Calculated properties

Crystal; Case; Theory; Remark; Result
w-Al0.75Sc0.25N:Ga with Ga at 16.7% of cation sites; (0001)-oriented film at 0% biaxial strain, single Al28Sc12Ga8N48 special quasirandom structure, lowest unconstrained polarization-switching path found for 48 formula units; HSE06 on r²SCAN+rVV10 geometries; not checked against measurements; polarization reversal barrier 75.8 meV per formula unit
charge-compensated Al/Ti co-doped polar orthorhombic HfO2 (Pca2_1) with Al on 6.25% and Ti on 3.12% of cation sites and vacancies on 1.56% of O sites; σ = 0, Hf29Al2TiO63 SQS (one configuration), homogeneous P reversal through Pbcm, O anions traversing the metal planes; DFT (LDA); not checked against measurements; "polarization reversal barrier 143.0 meV per formula unit; E_reversed − E_initial (dopants fixed in place) 11.3 meV per formula unit; ½ΔP on switching, c-axis component 72.3 μC/cm2"
magnesium- and titanium-codoped wurtzite AlN, with 8.33% and 8.33% of cation sites occupied, respectively; (0001)-oriented film at -3% biaxial strain, single Al40Mg4Ti4N48 special quasirandom structure, lowest unconstrained polarization-switching path found for 48 formula units; HSE06 on r²SCAN+rVV10 geometries; not checked against measurements; polarization reversal barrier 86.4 meV per formula unit
calcium- and tantalum-codoped wurtzite GaN, with 8.33% and 4.17% of cation sites occupied, respectively; stress-free, one Ga42Ca4Ta2N48 SQS, homogeneous ferroelectric reversal along the path through the layered-hexagonal nonpolar reference; DFT (r2SCAN); not checked against measurements; "polarization reversal barrier 382.5 meV per formula unit; E_reversed − E_initial (dopants fixed in place) 4.2 meV per formula unit; ½ΔP on switching, c-axis component 126.2 μC/cm2"
wurtzite AlN with La on 8.33% of the cation sites; (0001) film at -1% biaxial strain, one quasi-random Al44La4N48 cell, uniform polarization reversal through the layered hexagonal structure; r²SCAN+rVV10; not checked against measurements; "polarization reversal barrier 504.2 meV per formula unit; E_reversed − E_initial (dopants fixed in place) 0.8 meV per formula unit; ½ΔP on switching, c-axis component 132.0 μC/cm2"
polar orthorhombic (Pca21) Hf0.5Zr0.5O2 with Sr on 6.25% of the cation sites and compensating vacancies on 3.12% of the O sites; all stresses relaxed to zero, one SQS model Hf15Zr15Sr2O62, homogeneous (not domain-wall) switching with polar and spacer layers swapped; DFT (r2SCAN); not checked against measurements; "polarization reversal barrier 54.1 meV per formula unit; E_reversed − E_initial (dopants fixed in place) 50.1 meV per formula unit; ½ΔP on switching, c-axis component 40.7 μC/cm2"
charge-compensated Gd/Sc co-doped polar orthorhombic ZrO2 (Pca2_1) with Gd on 3.12% and Sc on 3.12% of cation sites and vacancies on 1.56% of O sites; σ = 0, Zr30GdScO63 SQS (one configuration), lowest path found for P reversal of 32 f.u., no constraint on the path; DFT (r2SCAN); not checked against measurements; polarization reversal barrier 28.1 meV per formula unit
w-ZnO:Mg with Mg at 66.7% of cation sites; (0001) film with ε_xx = ε_yy = -1% in the film plane, one Mg32Zn16O48 SQS supercell, all dipoles reversed together via the layered hexagonal structure; r²SCAN+rVV10; not checked against measurements; "polarization reversal barrier 198.8 meV per formula unit; E_reversed − E_initial (dopants fixed in place) -0.2 meV per formula unit"
polar orthorhombic (Pca21) HfO2 with Co on 6.25% of the cation sites and compensating vacancies on 3.12% of the O sites; stress-free, one quasi-random Hf30Co2O62 cell, uniform polarization reversal through the tetragonal structure; DFT (r2SCAN); "not checked against measurements; the band's highest image may be no saddle"; polarization reversal barrier 56.6 meV per formula unit
charge-compensated Ga/Sc co-doped polar orthorhombic Hf0.5Zr0.5O2 (Pca2_1) with Ga on 6.25% and Sc on 6.25% of cation sites and vacancies on 3.12% of O sites; σ = 0, Hf14Zr14Ga2Sc2O62 SQS (one configuration), lowest path found for P reversal of 32 f.u., no constraint on the path; DFT (PBEsol); "not checked against measurements; a more distorted form of the stress-free polar phase is lower"; polarization reversal barrier 28.3 meV per formula unit
w-AlN:Ga with Ga at 8.33% of cation sites; σ = 0, Al44Ga4N48 SQS (one configuration), lowest path found for P reversal of 48 f.u., no constraint on the path; DFT (PBEsol); not checked against measurements; polarization reversal barrier 92.0 meV per formula unit
polar orthorhombic (Pca21) Hf0.5Zr0.5O2 with Al on 6.25% of the cation sites and compensating vacancies on 1.56% of the O sites; (001) film, -3% biaxial strain, Hf15Zr15Al2O63 SQS cell, homogeneous polarization switching via the tetragonal phase; r²SCAN+rVV10; not checked against measurements; "polarization reversal barrier 74.5 meV per formula unit; E_reversed − E_initial (dopants fixed in place) 42.5 meV per formula unit; ½ΔP on switching, c-axis component 54.4 μC/cm2"
zinc- and tantalum-codoped wurtzite AlN, with 25% and 12.5% of cation sites occupied, respectively; stress-free, one Al30Zn12Ta6N48 SQS, homogeneous ferroelectric reversal along the path through the layered-hexagonal nonpolar reference; r²SCAN+rVV10; not checked against measurements; "polarization reversal barrier 161.6 meV per formula unit; E_reversed − E_initial (dopants fixed in place) -5.7 meV per formula unit; ½ΔP on switching, c-axis component 127.4 μC/cm2"
Ce-doped Pca21 ZrO2, 12.5% of cation sites, with (100)-layered dopants occupying adjacent cation planes in sequence; mechanically free, Zr28Ce4O64 cell, lowest of the unconstrained pathways found for reversing the polarization of 32 formula units; DFT (LDA); not checked against measurements; polarization reversal barrier 12.5 meV per formula unit
w-AlN:Lu with Lu at 8.33% of cation sites; (0001) film with ε_xx = ε_yy = -2% in the film plane, one Al44Lu4N48 SQS supercell, all dipoles reversed together via the layered hexagonal structure; DFT (LDA); not checked against measurements; "polarization reversal barrier 540.4 meV per formula unit; E_reversed − E_initial (dopants fixed in place) 0.2 meV per formula unit; ½ΔP on switching, c-axis component 139.9 μC/cm2"
charge-compensated Al/Gd co-doped polar orthorhombic ZrO2 (Pca2_1) with Al on 3.12% and Gd on 3.12% of cation sites and vacancies on 1.56% of O sites; σ = 0, Zr30AlGdO63 SQS (one configuration), homogeneous P reversal through Pbcm, O anions traversing the metal planes; HSE06 on r²SCAN+rVV10 geometries; not checked against measurements; polarization reversal barrier 147.7 meV per formula unit
magnesium- and zirconium-codoped wurtzite AlN, with 8.33% and 8.33% of cation sites occupied, respectively; stress-free, one Al40Mg4Zr4N48 SQS, homogeneous ferroelectric reversal along the path through the layered-hexagonal nonpolar reference; DFT (r2SCAN); not checked against measurements; "polarization reversal barrier 162.2 meV per formula unit; E_reversed − E_initial (dopants fixed in place) 3.4 meV per formula unit; ½ΔP on switching, c-axis component 123.5 μC/cm2"
polar orthorhombic (Pca21) ZrO2 with Ba on 3.12% of the cation sites and compensating vacancies on 1.56% of the O sites; biaxially strained (-3%) (001) film, single Zr31BaO63 SQS, coherent polarization reversal by exchange of the polar and nonpolar spacer layers; DFT (r2SCAN); not checked against measurements; "polarization reversal barrier 69.3 meV per formula unit; E_reversed − E_initial (dopants fixed in place) 40.8 meV per formula unit; ½ΔP on switching, c-axis component 57.3 μC/cm2"
charge-compensated Gd/Ge co-doped polar orthorhombic ZrO2 (Pca2_1) with Gd on 6.25% and Ge on 3.12% of cation sites and vacancies on 1.56% of O sites; σ = 0, Zr29Gd2GeO63 SQS (one configuration), homogeneous P reversal through Pbcm, O anions traversing the metal planes; r²SCAN+rVV10; not checked against measurements; "polarization reversal barrier 123.2 meV per formula unit; E_reversed − E_initial (dopants fixed in place) 9.1 meV per formula unit; ½ΔP on switching, c-axis component 70.3 μC/cm2"
polar orthorhombic (Pca21) HfO2 with Ba on 3.12% of the cation sites and compensating vacancies on 1.56% of the O sites; (111)-oriented film at 0% biaxial strain, single Hf31BaO63 special quasirandom structure, lowest unconstrained polarization-switching path found for 32 formula units; r²SCAN+rVV10; not checked against measurements; polarization reversal barrier 51.7 meV per formula unit
magnesium- and titanium-codoped wurtzite GaN, with 4.17% and 4.17% of cation sites occupied, respectively; stress-free, one Ga44Mg2Ti2N48 SQS, homogeneous ferroelectric reversal along the path through the layered-hexagonal nonpolar reference; DFT (LDA); not checked against measurements; "polarization reversal barrier 417.4 meV per formula unit; E_reversed − E_initial (dopants fixed in place) 0.8 meV per formula unit; ½ΔP on switching, c-axis component 135.1 μC/cm2"
polar orthorhombic (Pca21) ZrO2 with Y on 6.25% of the cation sites, Ce on 3.12% of the cation sites and compensating vacancies on 1.56% of the O sites; stress-free, one quasi-random Zr29Y2CeO63 cell, uniform polarization reversal with oxygen crossing the cation planes, through Pbcm; r²SCAN+rVV10; not checked against measurements; "polarization reversal barrier 133.0 meV per formula unit; E_reversed − E_initial (dopants fixed in place) 13.6 meV per formula unit; ½ΔP on switching, c-axis component 68.1 μC/cm2"
polar orthorhombic (Pca21) HfO2 with Sr on 3.12% of the cation sites and compensating vacancies on 1.56% of the O sites; biaxially strained (+1%) (111) film, single Hf31SrO63 SQS, coherent polarization reversal by exchange of the polar and nonpolar spacer layers; DFT (PBEsol); "not checked against measurements; another path to the same state is lower"; polarization reversal barrier 78.0 meV per formula unit
polar orthorhombic (space group No. 29) Hf0.5Zr0.5O2 with Ge on 6.25% of cation sites and uncompensated V_O on 1.56% of the O sublattice; all stresses relaxed to zero, one SQS model Hf15Zr15Ge2O63, homogeneous (not domain-wall) switching with polar and spacer layers swapped; DFT (PBEsol); "not checked against measurements; another path to the same state is lower"; polarization reversal barrier 81.2 meV per formula unit
wurtzite Al0.83Sc0.17N with Y on 4.17% of the cation sites; stress-free, one quasi-random Al38Sc8Y2N48 cell, uniform polarization reversal through the layered hexagonal structure; r²SCAN+rVV10; not checked against measurements; "polarization reversal barrier 161.0 meV per formula unit; E_reversed − E_initial (dopants fixed in place) 0.9 meV per formula unit"
polar orthorhombic (Pca21) Hf0.5Zr0.5O2 with Ti on 18.8% of the cation sites; stress-free, one quasi-random Hf13Zr13Ti6O64 cell, uniform polarization reversal with oxygen crossing the cation planes, through Pbcm; HSE06 on r²SCAN+rVV10 geometries; not checked against measurements; polarization reversal barrier 134.1 meV per formula unit
calcium- and hafnium-codoped wurtzite GaN, with 16.7% and 16.7% of cation sites occupied, respectively; σ = 0, Ga32Ca8Hf8N48 SQS (one configuration), lowest path found for P reversal of 48 f.u., no constraint on the path; DFT (r2SCAN); not checked against measurements; polarization reversal barrier 66.5 meV per formula unit
w-GaN:Gd with Gd at 8.33% of cation sites; (0001)-oriented film at +2% biaxial strain, single Ga44Gd4N48 special quasirandom structure, lowest unconstrained polarization-switching path found for 48 formula units; DFT (r2SCAN); not checked against measurements; polarization reversal barrier 86.3 meV per formula unit
cerium-doped HfO2 in the polar Pca2_1 phase, Ce on 6.25% of cation sites; (111)-oriented film at -1% biaxial strain, single Hf30Ce2O64 special quasirandom structure, lowest unconstrained polarization-switching path found for 32 formula units; DFT (LDA); not checked against measurements; polarization reversal barrier 44.1 meV per formula unit
polar orthorhombic (Pca21) Hf0.5Zr0.5O2 with Y on 3.12% of the cation sites and Ta on 3.12% of the cation sites; all stresses relaxed to zero, one SQS model Hf15Zr15YTaO64, homogeneous (not domain-wall) switching with polar and spacer layers swapped; DFT (PBEsol); "not checked against measurements; another path to the same state is lower"; polarization reversal barrier 90.4 meV per formula unit
polar orthorhombic (Pca21) ZrO2 with Sn on 3.12% of the cation sites and uncompensated vacancies on 1.56% of the O sites; stress-free, one quasi-random Zr31SnO63 cell, uniform polarization reversal with oxygen crossing the cation planes, through Pbcm; r²SCAN+rVV10; not checked against measurements; "polarization reversal barrier 121.0 meV per formula unit; E_reversed − E_initial (dopants fixed in place) -0.1 meV per formula unit; ½ΔP on switching, c-axis component 66.0 μC/cm2"
polar orthorhombic (Pca21) Hf0.5Zr0.5O2 with La on 6.25% of the cation sites and compensating vacancies on 1.56% of the O sites; (001) film, 0% biaxial strain, Hf15Zr15La2O63 SQS cell, homogeneous polarization switching via the tetragonal phase; DFT (PBEsol); "not checked against measurements; the tetragonal structure is distorted"; "polarization reversal barrier 51.6 meV per formula unit; E_reversed − E_initial (dopants fixed in place) 37.5 meV per formula unit; ½ΔP on switching, c-axis component 47.1 μC/cm2"